Q: What does DFT (LDA) give for CaCuO2 in P4/mmm?
A: The near-Fermi-level density of states (DOS, window half-width ≈ 0.4 eV) is 0.170 states/eV per atom.

Task: estimate the revTPSS result for the point defect H_i (q = 0) in tungsten (32-atom cell).
Answer: near-Fermi-level density of states (DOS, window half-width ≈ 0.4 eV) 0.466 states/eV per atom

Task: estimate the DFT-PBE result for a neutral N interstitial in W2C in Pbcn (24-atom cell).
Answer: near-Fermi-level density of states (DOS, window half-width ≈ 0.4 eV) 0.508 states/eV per atom

Q: What does r2SCAN+D3(BJ) give for the point defect Br_Se (site 6 of 7) in TiPt3SSe7 in Pm (14.3% Br)?
A: The near-Fermi-level density of states (DOS, window half-width ≈ 0.4 eV) is 0.313 states/eV per atom.

Task: estimate the DFT-PBEsol result for SnSi3CGe3 in P3m1.
Answer: near-Fermi-level density of states (DOS, window half-width ≈ 0.4 eV) 0.077 states/eV per atom

Task: estimate the PBE+D3(BJ) result for ordered Hf0.75Zr0.25Se0.75S0.25Te in Cm.
Answer: near-Fermi-level density of states (DOS, window half-width ≈ 0.4 eV) 0.223 states/eV per atom and enthalpy of mixing ΔH_mix from the Cm end members Hf3ZrSe4Te4 and Hf3ZrS4Te4 1.225 meV per atom

Task: estimate the DFT-r2SCAN result for MoW2N3 in R32.
Answer: near-Fermi-level density of states (DOS, window half-width ≈ 0.4 eV) 0.523 states/eV per atom

Q: What does DFT-PBEsol give for Pt2GeSi in Pmc21?
A: The near-Fermi-level density of states (DOS, window half-width ≈ 0.4 eV) is 0.249 states/eV per atom.